With HSE06-D3(BJ)//r2SCAN+rVV10, we obtain for the reaction CH3* + H* → CH4(g) (recombinative desorption) at an atom of a step's edge and a top atom bonded to it (Si-CH3 and C-H) on stepped 4H-SiC(000-1) surface with bilayer steps, H-terminated except at the reaction site (2.62 nm² cell) (remark: r2SCAN+rVV10 missed its lab check on barriers) a forward activation energy of 3.42 eV and a backward barrier from the adsorbed products of 0.97 eV. With r2SCAN+rVV10, we obtain for the reaction Hf(OtBu)4 → C16H35HfO4* + H* (by C-H scission; Hf(OtBu)4 = tetrakis(tert-butoxo)hafnium) on clean (001) surface of C54-type TiSi2 (1.57 nm² cell) (remark: this method missed its lab check on barriers; the slab has a lower form) an activation energy from the adsorbed state of 0.88 eV and an apparent barrier (transition state vs. separated reactants) of -2.66 eV.